Simulation summary

| compound | case | functional | remark | decadic logarithm of the uptake rate ratio r(W(110))/r(Si3N4) at 150 °C | decadic logarithm of the uptake rate ratio r(W(110))/r(Si3N4) at 250 °C | decadic logarithm of the uptake rate ratio r(W(110))/r(Si3N4) at 350 °C |
|---|---|---|---|---|---|---|
| pristine W(110) compared with an amorphous Si3N4 surface carrying 4.3 NH2 and 4.3 NH groups per nm² | initial uptake of HfCl4 after the inhibitor isopropanol (100 Pa; a layer with a one-molecule gap in each cell wherever it stays), p_precursor = 10 Pa | transition-state theory on r2SCAN+rVV10 (no better than guessing on published processes) | this method missed its lab check on sticking probabilities; first steps on ideal surfaces, not a film's selectivity; one patch of a glass that a learned potential made; the slab has a lower form; this approach missed its lab check on selectivity; uptake on Si3N4 is rough; uptake on W(110) is rough | 0.0 | 0.0 | 0.0 |